Relaxed structures from a DFT study of interstitial H near the interface of amorphous Al2O3 on amorphous SiO2

They can include metastable forms and reference structures, such as a clean host or a free molecule. Learned potentials proposed many of the starting structures, and made any amorphous part.

A periodic cell (Al104HO296Si70, charge +1), relaxed in HSE06:
471
Lattice="11 11 0 -11 11 0 0 0 24.3453" pbc="T T T"
Al 2.352 8.435 0.047
Al 2.374 19.429 0.048
Al 2.491 2.889 0.129
Al -5.627 12.008 0.114
Al 5.347 12.022 0.126
O 2.869 6.341 0.206
Al 2.482 13.912 0.154
O 2.88 17.334 0.231
Si -3.896 7.407 0.263
Si 7.113 7.425 0.286
O 1.025 1.945 0.368
Si -2.128 5.142 0.425
O -6.826 8.727 0.352
O 4.15 8.74 0.375
O 1.02 12.975 0.401
O -6.931 13.14 0.493
O 4.058 13.167 0.523
Si -2.109 16.173 0.478
O -8.639 10.306 0.604
O 2.313 10.315 0.611
Al -5.008 15.824 0.604
Al 5.98 15.815 0.603
Al -10.151 11.213 0.776
Al 0.804 11.242 0.774
Al -0.503 2.795 0.857
Al -0.494 13.833 0.908
O -3.373 4.349 1.167
O -4.954 6.538 1.195
O 6.049 6.552 1.204
Al -1.17 7.759 1.219
O 9.441 12.518 1.224
O -3.36 15.368 1.191
Al -1.147 18.756 1.24
O -2.927 8.3 1.256
O 8.095 8.313 1.273
O -1.516 12.519 1.25
O -1.454 6.031 1.641
Al -7.174 10.038 1.595
Al 3.78 10.069 1.592
O 1.839 8.004 1.692
O -5.849 11.197 1.725
O 5.122 11.207 1.738
O -1.465 17.052 1.723
O 1.855 19.006 1.693
O 2.628 3.667 1.757
O 2.609 14.683 1.791
Al 2.372 6.33 1.925
Al 2.375 17.336 1.956
O -5.579 15.084 2.073
O 5.416 15.102 2.095
Al -6.838 13.921 2.165
Al 4.15 13.947 2.196
O -0.095 3.54 2.405
O -10.402 10.848 2.524
O 0.602 10.887 2.537
O -0.108 14.573 2.467
O -0.503 8.533 2.588
Al -2.494 12.275 2.613
Al 8.485 12.261 2.595
O -0.47 19.496 2.622
Al -3.593 9.09 2.839
Al 7.426 9.086 2.844
O -3.493 10.836 2.814
O 7.475 10.828 2.807
O 1.194 5.527 2.947
Al -5.576 6.773 2.932
Al 5.415 6.768 2.936
Al 1.235 9.2 2.866
Al 1.267 20.191 2.882
Al -3.886 4.105 3.01
Al -0.69 5.139 2.988
O 5.842 8.433 3.027
O -5.193 8.45 2.965
Al -3.895 15.109 3.024
O 1.175 16.565 2.985
O -3.923 13.271 3.109
O 7.057 13.264 3.113
Al -0.713 16.161 3.091
Al 1.514 3.666 3.171
O 3.667 6.445 3.177
O -7.936 9.869 3.167
O 3.05 9.892 3.176
Al 1.509 14.727 3.212
O 3.675 17.449 3.209
Al -5.082 11.859 3.261
Al 5.901 11.856 3.268
O -6.601 12.971 3.625
O 4.36 12.974 3.643
O -2.256 4.382 3.693
O -2.283 15.41 3.757
Al 0.295 0.871 3.931
O 1.635 1.982 3.884
O -4.656 5.599 3.945
O -4.697 16.572 3.936
Al 0.282 11.876 3.951
O 9.567 12.331 4.001
O -1.408 12.424 4.024
O 1.536 13.081 4.042
O -2.615 8.367 4.087
O -2.58 19.37 4.098
O -0.832 6.247 4.331
Al -0.814 7.976 4.319
Al -0.778 18.974 4.335
O 2.74 4.048 4.422
O 2.785 15.088 4.426
O 0.953 8.553 4.5
O -0.793 17.238 4.504
O 1.004 19.535 4.521
O -5.47 10.781 4.639
Al 2.982 5.741 4.739
Al -7.151 10.265 4.675
Al 3.84 10.3 4.684
O 5.528 10.831 4.692
Al 3.029 16.766 4.805
Al -7.868 13.321 4.975
Al 3.115 13.361 5.013
Al -1.877 5.164 5.345
Al -1.606 2.325 5.454
O -0.136 3.243 5.454
O -10.781 10.89 5.464
O 0.242 10.87 5.459
Al -1.664 13.433 5.461
Al -1.882 16.133 5.457
O -7.427 8.776 5.612
O 3.519 8.825 5.622
O -8.027 11.513 5.586
O 2.979 11.551 5.606
O -0.377 14.638 5.578
Al 7.753 8.156 5.732
O 4.347 5.659 5.8
Al -4.786 5.926 5.767
Al -3.104 8.191 5.797
Al -4.846 16.884 5.757
O 4.39 16.74 5.869
O -2.997 6.364 6.019
Al 1.837 8.34 5.96
O -3.082 17.368 5.963
Al 1.899 19.322 5.979
O -2.629 3.617 6.071
O 1.957 6.595 6.081
O 6.013 7.687 6.134
O -3.021 10.02 6.096
O 7.945 9.954 6.123
O -2.753 14.646 6.146
O -4.879 7.714 6.172
O -1.168 8.32 6.182
Al -4.508 10.983 6.163
Al 6.492 10.995 6.231
O 1.963 17.576 6.176
O -1.07 19.412 6.178
Al -1.31 10.42 6.426
Al 9.666 10.398 6.444
O -4.479 12.639 6.414
Al -9.423 11.151 6.577
Al 1.586 11.153 6.587
O 6.567 12.629 6.621
O -0.71 5.448 6.731
O -1.469 12.234 6.719
O -7.524 13.934 6.683
O 3.441 14.01 6.706
O 9.451 12.177 6.782
Al -6.26 8.502 6.889
Al 4.678 8.515 6.896
Al -0.051 3.886 7.048
O 6.083 15.553 6.993
O -4.986 15.573 7.087
Al 4.241 4.548 7.249
O -5.412 9.987 7.232
Al -4.038 14.087 7.153
Al 7.102 14.139 7.16
O -1.037 16.549 7.162
O -9.296 9.522 7.346
O 5.593 9.958 7.264
Al -0.23 14.988 7.285
Al 4.337 15.534 7.293
O 1.673 9.52 7.358
Al -0.908 18.256 7.519
Al -1.212 6.889 7.605
O 1.229 1.429 7.716
O 1.516 4.23 7.689
O 1.244 12.461 7.696
Al 1.783 5.95 7.777
O 1.407 15.258 7.754
Al 1.869 16.937 7.927
O 10.061 10.375 8.197
O -0.898 10.464 8.178
Al 2.466 2.798 8.254
O 3.476 5.912 8.299
Al -0.487 12.259 8.324
Al 2.446 13.836 8.259
H -2.189 16.208 8.262
Al -0.525 1.258 8.355
O -0.903 3.067 8.39
O 0.44 6.954 8.448
O 3.557 16.826 8.377
O -2.252 8.124 8.519
O -6.992 8.741 8.523
O 3.975 8.745 8.534
O -1.038 13.982 8.523
O 0.593 18.124 8.458
O -2.181 18.876 8.609
O -2.293 5.698 8.753
O -3.917 13.912 8.948
Al -8.552 9.397 9.01
Al 2.418 9.4 9.02
Al -5.295 9.645 8.979
Al 5.694 9.552 9
O 7.34 14.299 8.955
O -6.884 14.648 8.961
O 4.239 14.57 8.985
O -2.703 16.167 9.102
Al -2.129 9.733 9.191
O -3.698 10.504 9.207
Al -2.041 4.039 9.341
Al 8.912 9.569 9.267
Al -3.247 7.005 9.429
O 7.318 10.266 9.361
Al -3.345 17.802 9.423
O 6.2 7.84 9.565
O -4.751 7.963 9.644
O -5.969 11.191 9.63
O 5.077 11.072 9.723
Al -2.248 14.371 9.817
Al -5.321 14.649 9.78
Al 5.812 14.628 9.842
O 1.851 13.751 9.947
O 1.899 2.715 9.951
O -8.555 10.868 9.962
O 2.454 10.881 9.962
Al 3.658 5.379 10.087
O 1.703 16.5 10.134
O -0.165 0.969 10.171
O 1.738 5.448 10.209
Al 0.667 6.872 10.225
O -0.089 11.955 10.175
Al 3.692 16.304 10.185
O 1.864 8.224 10.299
Al -4.34 11.832 10.295
O -5.416 16.303 10.33
Al 0.702 17.957 10.273
O 1.917 19.269 10.348
O 5.589 16.27 10.413
Al 6.67 11.581 10.528
O -2.567 12.524 10.562
O 9.54 9.799 10.848
O -1.694 9.994 10.838
Al -9.419 12.221 10.816
Al 1.617 12.253 10.845
O -1.278 4.123 10.896
O 8.296 12.148 10.904
O -0.924 15.008 10.958
O 3.978 6.888 11.098
O -0.708 7.268 11.146
Al 4.027 10.824 11.112
Al -6.93 10.871 11.065
Si -1.364 11.515 11.123
O 5.932 13.385 11.106
O -5.137 13.463 11.097
O 4.004 17.869 11.131
O -3.23 6.702 11.15
Al -5.141 6.972 11.225
Al 5.817 6.985 11.215
Si 9.657 11.352 11.199
Al 1.31 14.987 11.23
O -3.268 17.767 11.16
O -0.715 18.22 11.166
Al 1.568 3.933 11.306
O 3.389 4.167 11.647
Si -8.022 8.021 11.633
Si 2.898 7.99 11.613
O 3.2 15.165 11.665
O -7.216 9.349 11.831
O -5.033 11.006 11.791
O 3.651 9.328 11.879
O -3.186 14.858 11.877
O 5.784 10.91 11.963
O -7.867 12.002 12.041
Si -1.941 7.034 12.143
O 3.087 11.991 12.064
Si -1.986 18.099 12.137
O 0.967 2.324 12.204
O 0.897 13.324 12.246
O -3.436 3.978 12.314
Si -1.846 4.247 12.402
Si -1.645 15.307 12.396
Si -4.462 14.045 12.492
Si 6.398 13.952 12.61
O 0.835 16.02 12.599
O 0.974 4.891 12.656
O 1.969 7.36 12.749
O 10.198 11.579 12.702
O -1.055 11.746 12.676
O -4.967 7.8 12.766
O 5.982 7.785 12.773
O 2.02 18.414 12.767
O -1.694 5.716 13.033
O -1.8 16.76 13.026
O -2.39 8.205 13.146
O -2.449 19.257 13.149
Si 3.856 4.107 13.222
Si 3.629 15.019 13.246
O -5.504 15.052 13.214
Si -0.202 1.964 13.307
O 5.233 14.851 13.276
O -1.263 3.144 13.395
Si -4.775 11.303 13.363
O -4.035 12.776 13.396
Si -0.28 13.003 13.353
Si 6.058 11.246 13.524
O 6.816 12.689 13.531
O -1.248 14.268 13.531
Si 1.7 5.965 13.575
Si 1.626 17.024 13.558
Si 3.21 12.111 13.705
Si -7.635 12.157 13.662
Si -3.888 8.446 13.764
Si 7.047 8.416 13.799
O 3.187 5.365 13.991
O -3.994 10.073 13.999
O -7.655 13.747 13.951
O 3.059 13.691 13.999
O 3.029 16.309 14.023
O 6.861 10.015 14.136
O -6.211 11.522 14.06
O 4.617 11.505 14.2
O 2.096 11.204 14.422
O -8.722 11.297 14.467
O 0.196 1.697 14.835
O 0.761 6.379 14.796
O 0.671 17.468 14.754
O 0.057 12.628 14.867
O 7 7.709 15.246
O -4 7.806 15.239
Si -9.846 11.643 15.584
Si 1.054 11.601 15.599
O 0.388 21.339 16.099
Si 0.025 6.506 16.21
O 0.309 10.328 16.188
Si -0.006 17.552 16.201
O -1.162 5.423 16.433
O -0.622 7.974 16.429
O -1.181 16.457 16.427
O -0.645 19.019 16.437
Si 6.871 7.84 16.846
Si -4.133 7.867 16.84
O -9.14 12.345 16.824
O 1.833 12.358 16.762
Si -0.258 20.372 17.224
O 1.167 6.281 17.312
O -5.582 7.292 17.267
O 5.409 7.303 17.273
Si -0.297 9.306 17.279
O -3.91 9.435 17.307
O 7.134 9.414 17.272
O 1.162 17.298 17.27
O -3.171 6.747 17.498
O 8.134 12.217 17.547
O -3.195 17.72 17.538
O -2.817 12.187 17.589
O 1.714 3.748 17.715
Si -2.149 5.527 17.725
O 1.711 14.762 17.678
Si -2.145 16.522 17.737
O -2.823 4.035 17.914
O -7.777 8.329 17.937
O 3.203 8.301 17.938
O -2.781 15.014 17.921
O -1.55 9.962 18.031
O 9.494 10.067 17.95
Si 7.99 10.614 18.015
Si -3.022 10.595 18.069
Si 1.877 13.229 18.099
Si 1.883 2.222 18.153
Si 1.878 5.241 18.291
O 3.439 5.679 18.311
Si -6.769 7.113 18.31
Si 4.229 7.105 18.321
Si 1.87 16.256 18.256
O 3.428 16.695 18.278
O 0.733 20.014 18.434
O 0.706 8.948 18.476
Si 8.004 13.539 18.546
Si -2.97 13.525 18.565
O 3.311 12.996 18.81
O -7.689 13.011 18.882
O -1.257 6.054 18.979
Si -8.78 9 19.001
Si 2.207 8.979 19.003
O -1.248 17.066 18.978
O 0.765 1.679 19.216
O 2.622 10.503 19.215
O 0.763 12.697 19.171
O -4.463 13.297 19.188
O 6.533 13.293 19.212
O -8.346 10.507 19.275
O -3.698 10.789 19.542
O 7.317 10.776 19.493
O 1.116 5.249 19.727
O 1.118 16.264 19.699
O -1.933 2.448 19.791
O -1.936 13.441 19.832
O -6.281 7.252 19.866
O 4.731 7.266 19.87
Si -7.656 11.787 19.941
Si 3.341 11.773 19.871
Si 6.348 11.937 20.101
Si -4.65 11.976 20.128
O -6.147 11.419 20.232
O 4.847 11.382 20.153
Si -0.338 5.74 20.275
Si -0.329 16.747 20.272
O 2.355 8.126 20.37
O 2.337 19.11 20.351
Si 0.805 1.371 20.823
Si 0.819 12.397 20.78
O -1.27 4.695 21.067
Si -7.339 7.516 21.071
Si 3.676 7.517 21.079
O 2.405 12.21 21.145
O -1.269 15.706 21.063
Si -1.424 3.125 21.185
O -8.609 12.214 21.207
Si -1.39 14.134 21.204
O -0.009 0.083 21.333
O -0.029 11.135 21.297
O -0.036 6.842 21.381
O -0.027 17.841 21.387
O 0.12 13.637 21.531
O 0.06 2.589 21.567
O 6.63 12.277 21.624
O -4.353 12.397 21.63
O 3.375 6.193 21.935
O 3.367 17.203 21.95
O -6.71 8.634 22.053
O 4.308 8.618 22.077
O -1.084 8.989 22.106
O -1.107 19.96 22.163
O -2.461 2.825 22.382
O -2.37 13.815 22.442
Si -0.906 10.523 22.528
Si -0.011 7.878 22.601
Si 10.101 10.498 22.569
Si -0.012 18.854 22.627
O -2.348 11.214 22.713
O 8.683 11.235 22.748
Si -3.272 12.524 22.801
Si 7.703 12.505 22.787
O 1.496 8.361 22.927
O 1.493 19.348 22.942
O 2.494 4.065 23.255
Si 3.426 5.364 23.316
Si -5.951 9.153 23.344
O 2.477 15.075 23.27
Si 3.42 16.367 23.327
Si 5.035 9.163 23.373
O -5.855 10.722 23.363
O 5.087 10.733 23.386
O -4.552 8.351 23.52
O 6.45 8.391 23.566
O -6.042 15.918 23.622
O 4.947 15.9 23.62
O -3.028 6.215 23.899
O -3.009 17.237 23.933
O -0.547 7.37 24.039
O -0.2 10.527 23.963
O -0.192 21.483 24.005
O 6.866 12.746 24.146
O -0.529 18.32 24.068
O -1.04 4.145 24.232
O -4.105 12.747 24.164
O -1.012 15.187 24.285

A periodic cell (Al104HO296Si70, net moment 1 μB), relaxed in HSE06:
471
Lattice="11 11 0 -11 11 0 0 0 24.3453" pbc="T T T"
Al 2.123 8.855 0.026
Al 2.358 19.447 0.049
Al 2.506 2.834 0.109
Al -5.58 11.993 0.123
Al 5.328 12.053 0.097
Al 2.444 13.903 0.141
Si -3.901 7.39 0.248
O 2.864 17.334 0.238
O 1.005 1.921 0.319
O 3.005 6.111 0.318
Si 7.044 7.466 0.339
O 3.949 8.898 0.305
O 0.942 13.035 0.35
Si -2.148 5.121 0.411
O -6.838 8.736 0.35
O -6.891 13.115 0.473
O 4.036 13.19 0.504
Si -2.172 16.225 0.505
O -8.647 10.32 0.583
Al -5.059 15.849 0.635
Al 5.956 15.806 0.594
O 2.155 10.546 0.696
Al -0.505 2.782 0.846
Al -10.171 11.206 0.772
Al 0.48 11.384 0.911
Al -0.515 13.903 0.912
O -3.398 4.337 1.151
O -4.962 6.528 1.18
O 5.983 6.574 1.238
Al -1.162 7.734 1.195
O -2.922 8.285 1.228
O 9.43 12.509 1.213
O -3.407 15.402 1.212
O 8.06 8.332 1.308
O -1.318 12.405 1.31
Al -1.186 18.769 1.268
O -1.472 6.016 1.619
O 1.791 8.084 1.597
Al -7.186 10.056 1.585
Al 3.679 10.205 1.583
O -5.836 11.185 1.728
O 5.099 11.238 1.712
O 1.832 19.021 1.689
O 2.603 3.521 1.763
O 2.554 14.65 1.79
O -1.514 17.067 1.764
Al 2.365 6.415 1.894
Al 2.343 17.349 1.958
O -5.625 15.091 2.094
O 5.387 15.104 2.085
Al -6.835 13.876 2.158
Al 4.114 13.956 2.191
O -0.105 3.514 2.4
O -10.41 10.855 2.522
O -0.168 14.586 2.491
O -0.512 8.508 2.574
Al -2.456 12.245 2.628
Al 8.474 12.267 2.59
O -0.489 19.494 2.644
O 0.509 10.898 2.652
O 1.18 5.526 2.843
Al -3.575 9.063 2.828
O -3.462 10.812 2.801
O 7.455 10.84 2.801
Al -5.586 6.763 2.918
Al 7.405 9.098 2.887
Al 1.202 9.228 2.871
Al 1.241 20.193 2.892
Al -3.898 4.109 3.005
Al -0.689 5.126 2.961
Al 5.372 6.785 2.984
O -5.175 8.431 2.95
O -3.909 13.261 2.979
Al -3.935 15.114 3.037
O 1.144 16.565 2.976
O 5.827 8.44 3.071
O -7.957 9.881 3.149
O 7.043 13.272 3.098
Al -0.785 16.154 3.14
Al 1.513 3.675 3.153
O 3.613 6.52 3.217
O 3.02 9.913 3.173
Al 1.472 14.737 3.223
O 3.661 17.456 3.193
Al -5.053 11.858 3.257
Al 5.884 11.87 3.253
O -6.584 12.963 3.642
O 4.336 12.975 3.629
O -2.264 4.384 3.671
O -2.351 15.399 3.816
Al 0.285 0.878 3.931
O 1.615 1.997 3.925
O -4.674 5.588 3.932
O 9.558 12.34 3.995
O -4.743 16.57 3.959
O -2.601 8.338 4.079
Al 0.229 11.911 4.061
O -1.471 12.415 4.094
O 1.499 13.104 4.079
O -2.588 19.379 4.12
O -0.804 6.22 4.319
Al -0.802 7.948 4.312
O 2.725 4.073 4.417
O 2.782 15.093 4.407
Al -0.793 18.955 4.364
O 0.955 8.541 4.489
O -0.807 17.215 4.545
O 0.987 19.537 4.529
O -5.472 10.739 4.593
Al -7.164 10.278 4.653
Al 3.842 10.287 4.679
O 5.523 10.837 4.67
Al 2.989 5.759 4.764
Al 3.033 16.768 4.791
Al -7.878 13.337 4.977
Al 3.101 13.366 5.016
Al -1.849 5.142 5.339
Al -1.625 2.349 5.439
O -0.186 3.32 5.423
O -10.783 10.899 5.461
O 0.254 10.853 5.516
Al -1.89 16.088 5.547
O -7.433 8.776 5.568
O 3.523 8.82 5.627
O -8.022 11.518 5.58
O 2.987 11.55 5.593
Al -1.881 13.344 5.582
O -0.502 14.568 5.613
O 4.356 5.67 5.819
Al -4.787 5.916 5.76
Al -3.083 8.149 5.789
Al 7.77 8.155 5.771
Al -4.833 16.875 5.805
O -4.029 12.599 5.891
O 4.392 16.734 5.855
O -3.085 17.362 5.944
O -3 6.337 5.985
Al 1.834 8.334 5.959
Al 1.9 19.326 5.976
O -2.66 3.628 6.054
O 1.944 6.594 6.085
O -2.974 9.954 6.106
O 7.943 9.976 6.127
Al -4.428 10.937 6.054
O 1.967 17.574 6.135
O -4.867 7.713 6.159
O 6.026 7.689 6.213
O -1.14 8.281 6.187
Al 6.489 11.013 6.209
O -1.096 19.405 6.194
Al 9.665 10.424 6.444
O -2.767 14.672 6.355
Al -1.274 10.36 6.487
Al 1.626 11.133 6.605
Al -9.422 11.164 6.575
O 6.549 12.651 6.579
O -0.711 5.462 6.745
O -7.487 13.925 6.68
O 3.429 14.014 6.705
Al -6.246 8.541 6.827
O -1.443 12.171 6.815
O 9.454 12.21 6.765
Al 4.67 8.529 6.929
Al -0.026 3.908 7.037
O 6.07 15.564 7.012
Al -4.168 13.905 7.051
O -5.022 15.475 7.094
O -5.407 10.044 7.163
O 5.562 10.007 7.243
Al 7.086 14.146 7.153
O -1.031 16.549 7.216
Al 4.212 4.578 7.275
O -9.288 9.532 7.33
Al -0.278 14.972 7.3
Al 4.32 15.535 7.289
O 1.673 9.502 7.364
Al -1.2 6.9 7.622
Al -0.953 18.244 7.558
O 1.237 1.464 7.692
O 1.554 4.245 7.653
O 1.304 12.407 7.745
O 1.388 15.24 7.733
Al 1.786 5.972 7.809
Al 1.841 16.925 7.856
O -0.864 10.392 8.243
O 10.093 10.441 8.189
Al -0.507 1.295 8.345
Al 2.505 2.823 8.268
O 3.482 6.002 8.281
Al 2.436 13.838 8.284
O -0.893 3.097 8.376
O -6.986 8.725 8.448
Al -0.425 12.189 8.358
O 3.515 16.812 8.364
O 0.609 18.132 8.43
O 0.434 6.976 8.46
O -2.272 8.126 8.515
O 3.963 8.826 8.547
O -4.624 13.23 8.601
O -0.877 13.922 8.596
O -2.176 19.029 8.604
O -2.309 5.697 8.741
H -3.111 15.955 8.806
Al -5.313 9.632 8.936
Al -8.531 9.402 8.99
Al 2.394 9.41 9.044
Al 5.659 9.701 8.993
O 7.33 14.288 8.951
O 4.218 14.566 8.99
O -6.916 14.754 8.978
Al -2.181 9.735 9.211
O -3.739 10.514 9.157
Al -2.049 4.043 9.33
Al 8.903 9.695 9.254
O 7.314 10.432 9.293
Al -3.505 18.046 9.269
Al -3.268 6.999 9.411
O -3.259 15.154 9.361
O -6.097 11.106 9.541
O -4.767 7.957 9.622
Al -5.118 14.734 9.582
O 6.136 8.09 9.704
O 5.051 11.195 9.732
Al 5.798 14.637 9.836
O 1.889 2.719 9.939
O -8.621 10.854 9.959
O 2.442 10.881 10.002
Al -4.505 11.998 9.986
O 1.837 13.752 9.985
Al -1.924 14.204 9.976
Al 3.694 5.36 10.063
O -0.19 1.025 10.177
O 1.733 5.45 10.158
Al 0.668 6.877 10.236
O -0.089 11.921 10.235
Al 3.665 16.306 10.178
O 1.698 16.49 10.172
Al 0.729 17.967 10.232
O 1.854 8.236 10.319
O -5.443 16.376 10.26
O 1.948 19.263 10.329
O -2.544 12.565 10.447
O 5.578 16.277 10.391
Al 6.667 11.668 10.533
Al -9.433 12.23 10.811
O -1.298 4.133 10.889
O 9.498 9.87 10.851
O -1.779 10.011 10.869
Al 1.617 12.252 10.889
Al -6.938 10.874 11.049
O 8.286 12.224 10.96
O -5.009 13.631 11.011
O -3.232 17.753 11.008
O -3.238 6.709 11.134
O 3.954 6.884 11.115
O -0.716 7.291 11.137
Al 4.029 10.841 11.124
Si -1.424 11.525 11.128
O 5.932 13.419 11.122
O -0.814 15.022 11.094
O 3.998 17.867 11.124
O -0.69 18.263 11.098
Al -5.153 6.969 11.202
Al 5.798 6.987 11.192
Si 9.644 11.414 11.22
Al 1.572 3.953 11.281
Al 1.318 14.998 11.277
O 3.364 4.179 11.647
Si -8.014 8.029 11.632
Si 2.903 8.001 11.624
O -5.117 11.144 11.665
O 3.216 15.164 11.689
O -7.211 9.355 11.831
O 3.663 9.34 11.889
O 5.796 10.924 11.95
O -7.904 12.007 12.009
Si -1.991 18.132 12.026
Si -1.952 7.049 12.128
O 3.107 12.01 12.086
O -3.083 14.878 12.137
O 0.967 2.36 12.203
O -3.434 4.002 12.341
O 0.904 13.274 12.308
Si -1.844 4.268 12.401
Si -4.446 14.101 12.48
Si -1.571 15.363 12.54
O 0.946 4.944 12.598
Si 6.413 13.963 12.629
O -4.986 7.78 12.748
O 10.21 11.615 12.719
O -1.208 11.869 12.672
O 0.889 16.022 12.667
O 1.969 7.395 12.772
O 5.996 7.715 12.779
O 2.044 18.436 12.787
O -1.696 5.739 13.025
O -1.729 16.869 13.009
O -2.472 19.292 13.041
O -2.407 8.211 13.137
Si 3.846 4.111 13.208
Si -4.825 11.337 13.246
O -5.523 15.084 13.201
Si -0.189 2.003 13.315
O 5.248 14.846 13.312
Si 3.648 15.03 13.269
O -1.253 3.18 13.405
O -4.101 12.795 13.375
Si -0.295 13.001 13.4
Si 6.072 11.244 13.514
O 6.837 12.686 13.531
Si 1.685 5.979 13.552
Si -7.655 12.155 13.627
Si 1.678 17.05 13.592
Si -3.915 8.47 13.721
Si 3.229 12.129 13.723
O -1.083 14.368 13.686
Si 7.06 8.397 13.764
O -4.028 10.097 13.856
O -7.654 13.741 13.938
O 3.149 5.351 13.992
O -6.248 11.48 13.999
O 3.066 13.708 14.03
O 3.087 16.338 14.047
O 6.845 9.992 14.12
O 4.642 11.525 14.206
O 2.135 11.203 14.445
O -8.748 11.3 14.437
O 0.211 1.743 14.848
O 0.728 6.38 14.766
O 0.74 17.488 14.805
O -0.01 12.47 14.878
O 7.054 7.7 15.226
O -4.037 7.875 15.22
Si 1.071 11.546 15.614
Si -9.851 11.649 15.566
O 0.356 21.351 16.061
Si 0.019 6.479 16.189
O 0.424 10.239 16.244
Si 0.023 17.554 16.227
O -1.163 5.391 16.413
O -1.152 16.456 16.438
O -0.634 7.94 16.454
O -0.63 19.016 16.454
Si 6.886 7.825 16.822
Si -4.135 7.877 16.821
O -9.126 12.296 16.828
O 1.801 12.384 16.755
Si -0.254 20.389 17.207
O 1.18 6.24 17.269
O -5.575 7.297 17.282
O 5.421 7.29 17.257
Si -0.271 9.256 17.311
O -3.887 9.432 17.323
O 7.138 9.401 17.254
O 1.164 17.297 17.325
O -3.171 6.736 17.443
O 8.12 12.208 17.517
O -3.184 17.709 17.531
O -2.793 12.181 17.595
O 1.714 3.708 17.7
Si -2.157 5.515 17.695
O 1.709 14.752 17.742
Si -2.128 16.518 17.739
O -2.841 4.028 17.895
O -7.78 8.315 17.933
O 3.21 8.263 17.948
O 9.495 10.07 17.939
O -2.755 15.006 17.924
O -1.518 9.964 18.031
Si 7.988 10.605 17.991
Si 1.892 2.185 18.149
Si -2.995 10.59 18.076
Si 1.869 13.206 18.116
Si 1.89 5.208 18.256
O 3.451 5.641 18.273
Si -6.765 7.111 18.321
Si 4.245 7.067 18.311
Si 1.876 16.251 18.302
O 3.437 16.687 18.309
O 0.749 20.066 18.417
O 0.698 8.863 18.529
Si 7.994 13.528 18.519
Si -2.944 13.519 18.567
O 3.312 12.945 18.799
O -1.265 6.048 18.949
O -7.679 12.998 18.884
Si 2.211 8.918 19.025
Si -8.773 9.001 18.997
O -1.246 17.057 18.995
O 0.777 1.637 19.216
O 2.609 10.45 19.233
O 0.774 12.637 19.191
O -4.435 13.297 19.196
O 6.526 13.276 19.192
O -8.295 10.49 19.293
O -3.674 10.789 19.549
O 7.33 10.764 19.473
O 1.119 5.234 19.688
O 1.121 16.265 19.744
O -1.933 2.434 19.755
O -1.908 13.424 19.834
O 4.742 7.195 19.865
O -6.287 7.268 19.879
Si 3.348 11.723 19.862
Si -7.635 11.785 19.954
O 4.859 11.337 20.118
Si 6.351 11.916 20.077
Si -4.623 11.978 20.137
Si -0.333 5.724 20.235
O -6.123 11.438 20.256
Si -0.337 16.738 20.296
O 2.317 19.101 20.344
O 2.376 8.057 20.381
Si 0.813 1.348 20.827
Si 0.851 12.371 20.806
O -1.264 4.68 21.027
Si -7.358 7.524 21.077
Si 3.708 7.471 21.093
O -1.275 15.685 21.076
Si -1.429 3.111 21.151
O -8.6 12.205 21.212
O 2.438 12.175 21.151
Si -1.352 14.11 21.204
O -0.023 6.819 21.349
O 0.015 0.058 21.36
O 0.006 11.133 21.388
O -0.059 17.829 21.417
O 0.048 2.569 21.544
O 0.171 13.646 21.51
O 6.628 12.259 21.6
O -4.313 12.396 21.639
O 3.408 6.186 21.997
O 4.345 8.633 22.018
O 3.351 17.212 21.956
O -6.744 8.652 22.058
O -1.095 8.959 22.08
O -1.136 19.952 22.173
O -2.48 2.833 22.339
O -2.291 13.746 22.461
Si -0.019 7.848 22.569
Si -0.9 10.47 22.567
Si 10.094 10.486 22.581
O -2.339 11.158 22.747
O 8.691 11.252 22.738
Si -0.047 18.846 22.654
Si -3.235 12.488 22.811
Si 7.695 12.511 22.762
O 1.471 8.403 22.883
O 1.46 19.337 22.955
O 2.568 3.976 23.204
Si 3.489 5.286 23.344
Si -5.957 9.149 23.343
O 5.024 10.794 23.333
O 2.453 15.083 23.269
Si 3.399 16.37 23.331
Si 4.946 9.22 23.358
O -5.818 10.714 23.363
O -4.57 8.324 23.502
O -5.954 15.846 23.557
O 4.928 15.9 23.608
O 6.346 8.459 23.672
O -3.035 6.201 23.878
O -0.537 7.34 24.011
O -0.223 10.406 24.029
O -3.065 17.296 23.968
O -0.222 21.444 24.029
O 6.854 12.761 24.115
O -0.569 18.314 24.095
O -1.062 4.122 24.218
O -4.031 12.696 24.194
O -1.097 15.219 24.298
